h-boron nitride [P63/mmc], complex of C at the N position and antisite B on the N sublattice, at the measured lattice, charge 0, spin 1/2, about C1 symmetry by PBEsol on HSE06 geometries → net spin magnetization summed over all B sites 0.76 electrons, net spin magnetization summed over all C sites 0.08 electrons, net spin magnetization summed over all N sites 0.17 electrons
4H-SiC [P63mc], B on Si's site next to Ge on Si's site, 4H polytype, charge 0, spin 1/2, on the hexagonal site of Si and the hexagonal site of Si, about C1 symmetry by PBEsol on HSE06 geometries → net spin magnetization summed over all B sites 0.02 electrons, net spin magnetization summed over all C sites 0.89 electrons, net spin magnetization summed over all Ge sites 0.00 electrons, net spin magnetization summed over all Si sites 0.09 electrons